Formula	Space group	System	Method	Remark	Result
2H-MoS2	-	point defect K(i), optimal growth conditions for doping, K at -1.59 eV on a chemical-potential scale where the pure element is 0	r2SCAN+rVV10 with HSE06 band edges + a hydrogenic model with r2SCAN's band mass	a lower state may be missing; not converged with the cell's size; not checked against measurements	ΔEf(q = 0) with the Fermi energy at the VBM 3.09 eV
4H-SiC	-	Er on C's site, on the 2a site with 4 Si neighbours at a mean 1.89 Å, with chemical potentials relative to the elements of 0 eV for Er and 0 eV for C	r2SCAN with HSE06 band edges	not converged with the cell's size; the guest's 4f shell is frozen; not checked against measurements	ΔEf(q = +2) with the Fermi energy at the VBM 5.98 eV; ΔEf(q = +1) with the Fermi energy at the VBM 8.06 eV; ΔEf(q = 0) with the Fermi energy at the VBM 10.71 eV; ΔEf(q = -1) with the Fermi energy at the VBM 13.29 eV; midgap formation energy 9.12 eV
ordered InAs0.25P0.75	P-43m, no. 215	point defect B(P), alloy with ordered site occupancies, growth conditions best suited to forming the defect, μ_B − μ_B(elemental) = -0.28 eV, μ_P − μ_P(elemental) = -0.7 eV	r2SCAN+rVV10 with HSE06 band edges	not converged with the cell's size; not checked against measurements	ΔEf(q = 0) with the Fermi energy at the VBM 3.41 eV
GeAsSe	Pnna, no. 52	point defect Br(Se), μ_Br = 0 eV and μ_Se = 0 eV, referenced to the elements	r2SCAN+rVV10 with HSE06 band edges	not checked against measurements	ΔEf(q = +1) with the Fermi energy at the VBM -0.57 eV; ΔEf(q = 0) with the Fermi energy at the VBM 0.96 eV; ΔEf(q = -1) with the Fermi energy at the VBM 2.46 eV; midgap formation energy 0.57 eV
quartz-type GeO2	-	point defect Hf(Ge), growth conditions chosen to minimise the dopant's formation energy, chemical potentials of -6.41 eV (Hf) and 0 eV (Ge) referenced to the elements	r2SCAN with HSE06 band edges	not checked against measurements	ΔEf(q = 0) with the Fermi energy at the VBM 1.56 eV; midgap formation energy 1.56 eV
rutile TiO2	P42/mnm	interstitial Cr, in the growth that favours it most, with chemical potentials relative to the elements of -0.58 eV for Cr	r2SCAN with HSE06 band edges	a lower state may be missing; not checked against measurements	ΔEf(q = +5) with the Fermi energy at the VBM -10.19 eV; ΔEf(q = +4) with the Fermi energy at the VBM -9.33 eV; ΔEf(q = +3) with the Fermi energy at the VBM -8.05 eV; ΔEf(q = +2) with the Fermi energy at the VBM -5.23 eV; midgap formation energy -2.98 eV
zinc-blende ZnTe	-	point defect Co(Zn), growth conditions chosen to minimise the dopant's formation energy, chemical potentials of 0 eV (Co) and -0.76 eV (Zn) referenced to the elements	r2SCAN+rVV10 with HSE06 band edges	not checked against measurements	ΔEf(q = 0) with the Fermi energy at the VBM 0.38 eV; ΔEf(q = -1) with the Fermi energy at the VBM 1.80 eV; ΔEf(q = -2) with the Fermi energy at the VBM 4.83 eV; midgap formation energy 0.38 eV
zinc-blende AlSb	-	point defect Ga(Al), growth conditions chosen to minimise the dopant's formation energy, chemical potentials of -0.41 eV (Ga) and -0.48 eV (Al) referenced to the elements	r2SCAN+rVV10 with HSE06 band edges	the defect may not keep this charge in a larger cell; not checked against measurements	ΔEf(q = -1) with the Fermi energy at the VBM 2.15 eV
zinc-blende GeSi	F-43m	Ta on Si's site, in the growth that favours it most, with chemical potentials relative to the elements of -1.38 eV for Ta and 0 eV for Si	r2SCAN with HSE06 band edges	not checked against measurements	ΔEf(q = 0) with the Fermi energy at the VBM 5.05 eV; ΔEf(q = -1) with the Fermi energy at the VBM 5.84 eV; midgap formation energy 5.05 eV
zinc-blende AlP	F-43m	Ni on Al's site, in the growth that favours it most, with chemical potentials relative to the elements of -0.66 eV for Ni and -1.19 eV for Al	r2SCAN with HSE06 band edges	an unsure finite-size correction; not checked against measurements	ΔEf(q = -3) with the Fermi energy at the VBM 8.58 eV
B-Ta2O5	-	point defect C(Ta), growth conditions chosen to minimise the dopant's formation energy, chemical potentials of -1.89 eV (C) and -8.07 eV (Ta) referenced to the elements	r2SCAN with HSE06 band edges	not checked against measurements	ΔEf(q = +3) with the Fermi energy at the VBM -0.74 eV; ΔEf(q = +2) with the Fermi energy at the VBM 0.42 eV; ΔEf(q = 0) with the Fermi energy at the VBM 3.26 eV; ΔEf(q = -1) with the Fermi energy at the VBM 4.38 eV; midgap formation energy 2.01 eV
HfZrO4	P21	Y on Hf's site, an ordered alloy, in the growth that favours it most, with chemical potentials relative to the elements of -8.3 eV for Y and -9.21 eV for Hf	r2SCAN with HSE06 band edges + a polaron self-interaction correction	not checked against measurements	ΔEf(q = 0) with the Fermi energy at the VBM 1.78 eV
YAl3N4	Cm	In on Y's site, an ordered alloy, in the growth that favours it most, with chemical potentials relative to the elements of 0 eV for In and -2.89 eV for Y	r2SCAN with HSE06 band edges	the host itself is unstable; the chemical potentials are unsure; not checked against measurements	ΔEf(q = 0) with the Fermi energy at the VBM -0.73 eV; midgap formation energy -0.73 eV
zinc-blende AlAs	F-43m, no. 216	point defect Ir(Al), growth conditions chosen to minimise the dopant's formation energy, chemical potentials of -1.11 eV (Ir) and -0.96 eV (Al) referenced to the elements	r2SCAN with HSE06 band edges + a polaron self-interaction correction	not checked against measurements	ΔEf(q = +1) with the Fermi energy at the VBM 2.19 eV
t-ZrO2	-	point defect C(Zr), growth conditions chosen to minimise the dopant's formation energy, chemical potentials of -1.89 eV (C) and -8.96 eV (Zr) referenced to the elements	r2SCAN with HSE06 band edges	not checked against measurements	ΔEf(q = +4) with the Fermi energy at the VBM -3.82 eV; ΔEf(q = +3) with the Fermi energy at the VBM -1.85 eV; ΔEf(q = +2) with the Fermi energy at the VBM -0.94 eV; ΔEf(q = +1) with the Fermi energy at the VBM 1.22 eV; ΔEf(q = 0) with the Fermi energy at the VBM 2.34 eV; ΔEf(q = -1) with the Fermi energy at the VBM 7.04 eV
zinc-blende InSb	-	point defect Cl(Sb), growth conditions chosen to minimise the dopant's formation energy, chemical potentials of -2.02 eV (Cl) and -0.41 eV (Sb) referenced to the elements	r2SCAN+rVV10 with HSE06 band edges + a hydrogenic model with r2SCAN's band mass	an unsure finite-size correction; not checked against measurements	ΔEf(q = +1) with the Fermi energy at the VBM 1.06 eV; ΔEf(q = 0) with the Fermi energy at the VBM 1.42 eV